Simulation summary

crystal & symmetry & system & method & remark & result \\
\hline
monoclinic Sb8Te3 & #12 & point defect N(i)^{0}, periodic cell with 33 atoms & r2SCAN+D4 & - & N(E) within ~0.4 eV of EF 0.212 states/eV per atom \\
monoclinic In4AlP2As3 & #8 & (010) surface, film thickness 8.4 Å & DFT (LDA) & doubtful: it includes the strain energy of another functional's geometry & surface energy 0.73 J m-2 \\
orthorhombic Pd2PtGe2 & #36 & (100) surface, film thickness 5.7 Å & DFT-PBEsol & - & surface energy 1.32 J m-2 \\
tetragonal BaSr3Pd & #107 & - & PET-OMAD-S (machine-learned potential) & - & incompressibility 14 GPa \\